DFT results

crystal, symmetry, case, theory, remark, result
cesium tungsten bromide (Cs3W2Br9), No. 160, -, r2SCAN+rVV10, -, density 5.42 g/cm³; cohesive energy (E_coh) 3.54 eV atom⁻¹
La-In compound LaIn2, No. 191, -, r2SCAN, -, average volume per atom 28.3 A^3/atom
Ba-Ca-Ga-Bi compound Ba4CaGaBi2, No. 140, spin-unpolarized, r2SCAN, -, density 5.54 g/cm³; cohesive energy (E_coh) 3.08 eV atom⁻¹; electronic DOS g(E_F) 0.096 per eV per atom
NbW8Cr, R3m, -, r2SCAN, -, magnetic moment 0.00 μB per atom
LaCo2B2C, I4/mmm, no spin, r2SCAN, -, ΔH_f -0.27 eV atom⁻¹
RbSn, P-43m, -, r2SCAN, -, density 3.62 g/cm³; cohesive energy (E_coh) 2.19 eV atom⁻¹
LaSnSbP, No. 129, -, r2SCAN, -, density 5.67 g/cm³; E_compound − E_competing phases 99 meV per atom; cohesive energy (E_coh) 4.10 eV atom⁻¹; electronic DOS g(E_F) 0.21 per eV per atom
Tl3SbS4, No. 217, -, r2SCAN+rVV10, -, relative mass taken up as O2 in the first step 7.4 %
Sr3LaP3, Cc, "temperature: 300, doping: 20", r2SCAN with spin-orbit coupling, -, "electron conductivity effective mass m*_c (n = 10²⁰ cm⁻³, T = 300 K) 1.73 m₀; peak thermoelectric power factor (PF) for electrons at 300 K with a constant relaxation time of 10 fs 22.9 μW/(cm K²); peak thermoelectric power factor (PF) for electrons along the most favorable axis at 300 K with a constant relaxation time of 10 fs 26.0 μW/(cm K²); transport effective mass of holes for p = 10²⁰ cm⁻³ at 300 K 0.68 m₀; maximum p-type power factor at 300 K (τ = 10 fs) 6.6 μW/(cm K²); doping-optimized p-type power factor along the most favorable axis at 300 K for a 10 fs scattering time 7.1 μW/(cm K²)"
Tm-Pd-In compound TmPd5In4, No. 166, -, PBE, 4f moments left out, magnetic moment 0.00 μB per atom
V2SCl2, R3m, -, HSE06, -, maximum local magnetic moment 2.41 μ_B; μ_0M_s 0.00 T; magnetic energy difference ΔE = E_other − E_FM (lowest-energy other order) -156 meV per magnetic atom
WTeSe, No. 8, -, HSE06, -, calculated lowest direct bandgap 1.62 eV